Computed values

crystal; symmetry; system; method; remark; result
gallium nitride; -; pair made of C at the N position and Cd at the Ga position (C_N–Cd_Ga); HSE; -; "metastable transition level above valence band (+3/+2) 0.29 eV; metastable transition level below conduction band (+3/+2) 2.91 eV; metastable transition level above valence band (+2/+1) 1.85 eV; metastable transition level below conduction band (+2/+1) 1.35 eV; metastable transition level above valence band (+1/0) 0.50 eV; metastable transition level below conduction band (+1/0) 2.70 eV"
tetragonal Ag3Ca5; I4/mcm; (101)-oriented surface, terminated by half a layer of Ca, with Ca and Ag beneath; r²SCAN; -; outer atoms move out from slab middle (Ca) -0.15 Å
orthorhombic AuCsTe; Pmma; (012)-oriented surface, Te-terminated, with Cs beneath, from the bulk band edges; HSE; -; ionization potential 4.71 eV
titanite-type AlCaSiO4F; -; Cl at the O position (Cl_O), 8f (0.2, 0.43, 0.91), growth conditions giving the lowest defect formation energy; r2SCAN with HSE06 band edges; -; "formation energy with Fermi level at valence band top (charge +1) -1.47 eV; formation energy with Fermi level at valence band top (charge -1) 9.91 eV"
orthorhombic Al2Sc5Te2; Cmce; neutral Te vacancy defect (v_Te), Te-rich regime; r²SCAN; -; formation energy 4.14 eV
orthorhombic NiHf3Sb7; Pnma; (001)-oriented surface, Sb-terminated, with HfNiSb, Sb and Sb beneath; r²SCAN; -; surface energy 0.95 J/m²
cubic AlTi3C4; Pm-3m; dilute Cu impurity; r²SCAN; "it replaces C; with a chemical potential of 0.0 eV for the replaced atom"; heat of solution from its element 1.15 eV
rhombohedral ScSiSe3; R-3; self-trapped hole polaron; r2SCAN+rVV10; -; "trapping energy 0.15 eV; level above valence band 0.47 eV; distortion energy 0.32 eV"
orthorhombic ZnSr2P2; Ibam; Cr at the Zn position (Cr_Zn); r2SCAN+rVV10 with HSE06 band edges; further charges may be stable; "unpaired electrons (charge +2) 2; unpaired electrons (charge +1) 3; unpaired electrons (charge 0) 4; unpaired electrons (charge -1) 5"
orthorhombic BiLa3O7; Cmcm; (001)-oriented surface, terminated by half a layer of LaBi, with 2 O beneath, from the bulk band edges; r²SCAN; -; ionization potential 5.33 eV
Zn(BF4)F; C2/c; -; r²SCAN; -; volume 11.9 Å³ per atom
Bi3IrO7; Cmcm; (110) surface, ending in half a plane of Bi over Bi; r²SCAN; -; outer atoms move out from slab middle (Bi) -0.36 Å
monoclinic FeSrF5; P21/c; (001)-oriented surface, F-terminated, with F and F beneath; r2SCAN+U; -; surface energy 0.38 J/m²
antifluorite Na2S; Fm-3m; P on S's site; r2SCAN with HSE06 band edges; -; emission width at 300 K (hole capture at charge -1) 0.42 eV
monoclinic Cu4KAsS4; P21; Co at the As position (Co_As), at the allowed chemical potentials that minimize its formation energy; r2SCAN with HSE06 band edges; further charges may be stable; "formation energy with Fermi level at valence band top (charge 0) 1.60 eV; formation energy with Fermi level at valence band top (charge -1) 2.76 eV; formation energy with Fermi level at valence band top (charge -2) 4.81 eV"
rhombohedral NiGeO3; R-3; (10-14)-oriented surface, O-terminated, with 2 O beneath, from the bulk band edges; HSE; -; ionization potential 8.42 eV